| formula | space group | theory | result |
|---|---|---|---|
| NbTi | R-3m | DFT-PBEsol | V/N 16.9 A^3/atom |
| cubic AsCa3N | - | DFT-PBEsol | second-order elastic constant C44 50.08 GPa; Poisson's ratio (Hill) 0.170; longitudinal sound velocity vl (polycrystalline) 6.481 km s⁻¹; polycrystalline shear wave velocity 4.089 km s⁻¹; elastic Debye temperature θD 486.3 K |